Simulation summary

Within binary-encounter-Bethe (BEB) theory on G0W0 levels//ωB97X-D3(BJ), gaseous BHFCl (name: chlorofluoroborane) (remark: not checked against measurements) is found to have a total electron ionization cross section at 15 eV of 0.426 Å², a total electron ionization cross section at 20 eV of 1.63 Å², a total electron ionization cross section at 30 eV of 3.72 Å², a total electron ionization cross section at 50 eV of 5.62 Å², a total electron ionization cross section at 70 eV of 6.15 Å² and a total electron ionization cross section at 100 eV of 6.15 Å².
gaseous TiF4(CO) (name: carbonyltetrafluorotitanium) was studied in binary-encounter-Bethe (BEB) theory on G0W0 levels//ωB97X-D3(BJ) (remark: not checked against measurements), where its total electron ionization cross section at 15 eV equals 0.0158 Å², its total electron ionization cross section at 20 eV equals 1.43 Å², its total electron ionization cross section at 30 eV equals 4.65 Å², its total electron ionization cross section at 50 eV equals 8.11 Å², its total electron ionization cross section at 70 eV equals 9.66 Å² and its total electron ionization cross section at 100 eV equals 10.4 Å².
gaseous N2O (name: nitrous oxide) was studied in binary-encounter-Bethe (BEB) theory on G0W0 levels//ωB97X-D3(BJ) (remark: not checked against measurements), where its total electron ionization cross section at 15 eV equals 0.206 Å², its total electron ionization cross section at 20 eV equals 0.789 Å², its total electron ionization cross section at 30 eV equals 2.17 Å², its total electron ionization cross section at 50 eV equals 3.60 Å², its total electron ionization cross section at 70 eV equals 4.14 Å² and its total electron ionization cross section at 100 eV equals 4.32 Å².
gaseous C2F5COF (name: pentafluoropropionyl fluoride) was studied in binary-encounter-Bethe (BEB) theory on G0W0 levels//ωB97X-D3(BJ) (remark: not checked against measurements), where its total electron ionization cross section at 15 eV equals 0.0921 Å², its total electron ionization cross section at 20 eV equals 1.21 Å², its total electron ionization cross section at 30 eV equals 4.79 Å², its total electron ionization cross section at 50 eV equals 9.18 Å², its total electron ionization cross section at 70 eV equals 11.2 Å² and its total electron ionization cross section at 100 eV equals 12.2 Å².